First-principles data

When Co4Ni15Pt (P4/mmm, No. 123) is calculated with r²SCAN, the magnetic moment is 0.97 μB/atom.
We ran r²SCAN on TmAgHfS4 (Imma, No. 74) and found that its formation energy is -1.69 eV/atom.